[r2SCAN meta-GGA] Ag3Zn2Ga4 [P3m1]: wavelength at the reflectance minimum = 400 nm, dip reflectance = 77 %
[r2SCAN meta-GGA] HfZrPd4Ga2 [P-6m2]: wavelength at the reflectance minimum = 650 nm, dip reflectance = 28 %